According to PBEsol, Sr3HfZr2O9 (space group P4/mmm) has a formation energy of -3.40 eV/atom. According to AM05, Cd2SSe (space group P-4m2) has a transverse speed of sound in a polycrystal of 1.779 km/s and an elastic Debye temperature of 200.8 K. According to SevenNet-l3i5 (machine-learned potential), intermetallic Fe<sub>3</sub>CoPt<sub>3</sub>Ni<sub>5</sub> (space group #25) has a formation energy of -0.14 eV/atom. At the PBE level, cubic SrNbO<sub>3</sub> (+2.4% biaxial strain in (001), no Poisson relaxation) shows a mean in-plane stress, positive in tension of 8.700 GPa. According to LDA, an atomically thin sheet of ZrNBr (under an in-plane biaxial strain of +2%) has an electron effective mass of 0.62 m_e. At the HSE06@PBE level, HfSn<sub>2</sub>SiO<sub>8</sub> (space group #47) ((001) biaxial strain, ε = -2%) shows a calculated band gap of 3.87 eV. At the PBEsol level, Sr2ZrHfO6 (space group Amm2) (started as Cm) shows a calculated band gap of 3.62 eV. According to LDA, zirconium platinum selenide (ZrPt<sub>3</sub>Se<sub>8</sub>) (space group #10) ((001) biaxial strain, ε = +1.6%) has a density of states within about 0.4 eV of the Fermi level of 0.296 states/eV per atom. According to PBE, intermetallic Li<sub>2</sub>AuSn (space group #216) (in the unit cell of Li<sub>2</sub>AuGe) (remark: without LO-TO splitting) has a highest zone-center phonon of 405 cm-1. At the PBE level, Mg13Ni12Al4 (space group I-43m) shows a lattice constant a of 9.553 Å. At the PET-OMAD-S+D3(BJ) (machine-learned potential) level, ordered Hf<sub>0.5</sub>Zr<sub>0.25</sub>Ti<sub>0.25</sub>O<sub>2</sub> (space group #12) (-2.25% biaxial strain in (001), no Poisson relaxation) shows an energy relative to the unstrained cell of 19.33 meV/atom and a mean in-plane stress, positive in tension of -11.48 GPa. According to RPBE, calcium scandium tin oxide (CaSc<sub>2</sub>SnO<sub>6</sub>) (space group #148) has an electron effective mass of 0.73 m_e.